| crystal | system | theory | internuclear distance of the Re–F bond [Å] | Re–O(oxo) bond distance [Å] | Re–O(hydroxide) bond distance [Å] |
|---|---|---|---|---|---|
| [ReO₃F(OH)]⁻ dissolved in water | distorted trigonal bipyramidal, singlet | B3LYP-D4/C-PCM with no outer waters | 2.047 | 1.725 | 1.941 |